Computed values

V4N [Cmmm]
functional: PET-OMat-S (machine-learned potential)
formation energy: -0.56 eV per atom